{"compound": "CdSnIBr3", "space_group": "Cm", "method": "PET-OMat-S (machine-learned potential)", "remark": "doubtful: it includes the strain energy of another functional's geometry", "energy of mixing from CdSnBr4 and CdSnI4 in the C2/m structure [meV/atom]": 2.155}